- Y2Ir6AlB3 in P-6m2: DFT-PBEsol electronic density of states near the Fermi level (within about 0.4 eV) 0.393 states/eV per atom, highest zone-center phonon frequency of the computed cell 674.6 1/cm, mixing energy relative to YIr3B2 and YIr3Al2 in the P6/mmm structure 56.13 meV/atom
- PuCl3 in P6_3/m, (0001) surface plane, 6.2 Å thick layer: DFT-r2SCAN (remark: doubtful: it includes the strain energy of another functional's geometry) surface energy σ 0.5 J/m^2
- Sr2Mg4InGa3 in P-4m2, neutral In on the Ga site (4-fold site), 30-atom supercell, elemental reference states: PET-OMAD-S (machine-learned potential) formation enthalpy -0.1 eV
- zinc-blende CdTe in F-43m, Si substituting for Te, 12.5% Si: DFT-HSE06 calculated widest band gap in the vicinity of the Fermi level 0.690 eV, calculated E_LUMO − E_HOMO 0.000 eV, total spin magnetic moment of the cell 2 μ_B, largest atomic spin magnetic moment 0.384 μ_B; vs observed: undoped CdTe (F-43m): band gap 1.5 eV (bulk)
- Nb12PtSn3 in Pmmm, neutral Nb vacancy (site 1 of 5), 32 atoms per supercell: DFT-r2SCAN electronic density of states near the Fermi level (within about 0.4 eV) 0.898 states/eV per atom
- Hf4S7Se in Cm: r2SCAN+rVV10 mh* (harmonic average over directions) 0.762 m_0
- HfZrRuRh in F-43m, (110) surface plane, 4.6 Å thick layer: r2SCAN+rVV10+SOC (remark: doubtful: it includes the strain energy of another functional's geometry) surface energy σ 2.1 J/m^2
- LaPtAuAl2 in P4/nmm, (100) surface plane, 8.7 Å thick layer: DFT-r2SCAN calculated bandgap energy 0.0 eV